Calculated properties

According to rev-vdW-DF2, the reaction Ir(acac)* → Ir(CH3C(O)CHC(CH2)O)* + H* on Ir(100) (acac: acetylacetonate) has a C-H distance in the transition state (breaking bond) of 1.44 Å, a magnitude of the transition state's imaginary frequency (rigid slab) of 878 cm-1, a net Bader charge on the adsorbate in the transition state of -0.45 e and a zero-point correction to the forward barrier of -0.15 eV.